DFT results

Compound  Symmetry  Case  Method  Remark  Result
Al  Fm-3m  neutral N interstitial, 27-atom cell  DFT (PBEsol)  doubtful: the k-mesh, or the interpolation on it, may be too coarse  density of states N(E) averaged over approximately EF ± 0.4 eV 0.385 states/eV per atom
Ba2ScPbO6  Fm-3m  neutral Ba vacancy, 30-atom cell  hybrid DFT (HSE06)  -  density of states N(E) averaged over approximately EF ± 0.4 eV 0.736 states/eV per atom
Sn₃Si₄  C2/m, #12  neutral Si vacancy (site 2 of 4), 42-site supercell  DFT (r2SCAN)  -  density of states N(E) averaged over approximately EF ± 0.4 eV 0.128 states/eV per atom
Nb2AlC MAX phase  P63/mmc  Au substituting for Nb, 1 in 16  hybrid DFT (HSE06)  -  density of states N(E) averaged over approximately EF ± 0.4 eV 0.303 states/eV per atom
Ag₃Zn₄Al₂  C2/m, #12  substitutional Pt on the Ag site (next to 2 Ag, 4 Al and 6 Zn), site fraction 1/12  hybrid DFT (HSE06)  -  density of states N(E) averaged over approximately EF ± 0.4 eV 0.246 states/eV per atom
HfZrCS  P-3m1  neutral S vacancy, 32-atom cell  r²SCAN-L  -  density of states N(E) averaged over approximately EF ± 0.4 eV 0.272 states/eV per atom
TiMnFe₄  F4̄3m, #216  substitutional Sc on the Ti site, site fraction 1/4  MS-PBEl  doubtful  density of states N(E) averaged over approximately EF ± 0.4 eV 0.734 states/eV per atom; spin polarization P close to the Fermi level 0.46 %; total spin moment ms of the cell 43.13 μ_B; largest single-site spin moment (m_max) 3.679 μ_B
In₄NPAs₂  P4̄2m, #111  -  N12  -  density of states N(E) averaged over approximately EF ± 0.4 eV 0.171 states/eV per atom
Hf4V3Fe3W2  R-3m  -  DFT (PBEsol)  -  density of states N(E) averaged over approximately EF ± 0.4 eV 1.164 states/eV per atom; spin polarization P close to the Fermi level -5.90 %; largest single-site spin moment (m_max) 0.960 μ_B
AgSn₂  I4/mmm, #139  neutral Sn vacancy, 27-site supercell  DFT (PBEsol)  -  density of states N(E) averaged over approximately EF ± 0.4 eV 0.419 states/eV per atom
δ-WN  P-6m2  B substituting for N, 1 in 18  r²SCAN+rVV10  -  density of states N(E) averaged over approximately EF ± 0.4 eV 0.460 states/eV per atom
Sc3ZrO  Cm  neutral Zr vacancy (13-fold site), 30-atom cell  r²SCAN-L  -  density of states N(E) averaged over approximately EF ± 0.4 eV 1.083 states/eV per atom